DFT results

formula  system  theory  remark  Al 2p3/2 relative binding energy (substrate line set to zero) [eV]  Al 2p3/2 initial-state shift vs. the substrate line [eV]  final-state term of ΔEB(Al 2p3/2) relative to the substrate peak [eV]
bare α-Al2O3 (0001) substrate  surface Al atom (bonded to 6 O; 0.7 Å below the adsorbate-free surface's top heavy atom) beside the adsorbed product of the step SiMe3Cl → SiMe3* + Cl*, coverage 0.73 per nm²  r²SCAN ΔSCF on r²SCAN+rVV10 geometries  its lab check passed, but had no case like this; the product may have lower forms  0.03  -0.08  0.11